Calculations on Sr2BiNbO6 in P4/mmm with PBEsol yield a DOS within ~0.2 eV of EF of 0.135 states/eV per atom. With LDA, we obtain for NaTl-type LiCd a DOS within ~0.2 eV of EF of 0.308 states/eV per atom and a mean Fermi speed of 10.68 10⁵ m/s.